Calculated properties

We ran harmonic transition-state theory on rev-vdW-DF2 on the reaction Ru(tmm)(CO)3* → Ru(CH2C(CH)CH2)(CO)3* + H* on Ru(10-15) precovered with 2.4 tmm per nm² (1.69 nm² cell, tmm: trimethylenemethane) (remark: this method missed its lab check on clean surfaces' barriers; the barrier may be far too high, as the path may not begin at the reactant's lowest pose; may be too fast, as any rise to the separated fragments isn't counted) and found that its log10 of the reactive uptake coefficient at 300 °C, excluding site blocking by the layer is 0.0.
We ran harmonic transition-state theory on optB88-vdW//rev-vdW-DF2 on RhCl(PF3)2* → RhCl(PF3)* + PF3* on Rh(211) precovered with 11.2 B atoms/nm² (simulation cell of 1.78 nm² in the surface plane) (remark: the same calculation in rev-vdW-DF2 missed its lab check on clean surfaces' barriers; the surface itself rearranges; may be too fast, as any rise to the separated fragments isn't counted) and found that its log10 of the probability of reaction per surface impingement from the gas at 300 °C is 0.0.
When the loss of one H atom from adsorbed CH3CH2OH to the Mo(110) surface, leaving CH3CH2O* and H*, at a CH2CHCH2 precoverage of 2.7 per nm² (simulation cell of 1.12 nm² in the surface plane) is calculated with harmonic transition-state theory on optB88-vdW//rev-vdW-DF2 (remark: the same calculation in rev-vdW-DF2 missed its lab check on clean surfaces' barriers; any barrier to entering the layer is left out), the log10 of the reactive uptake coefficient at 300 °C, excluding site blocking by the layer is 0.0.
We ran harmonic transition-state theory on rev-vdW-DF2 on the reaction Ir(EtCp)(cod)* → Ir(cyclo[C(CHCH3)CHCHCHCH])(cod)* + H* on Ir(211) precovered with 7.7 CO per nm² (1.82 nm² cell, cod: 1,5-cyclooctadiene) (remark: this method missed its lab check on clean surfaces' barriers; any barrier to entering the layer is left out; may be too fast, as any rise to the separated fragments isn't counted) and found that its log10 of the reactive uptake coefficient at 300 °C, excluding site blocking by the layer is 0.0.